Simulation summary

MgLaRh4 [F-43m, no. 216] was studied in hybrid DFT (HSE06), where its density of states within about 0.4 eV of the Fermi level equals 0.666 states/eV per atom.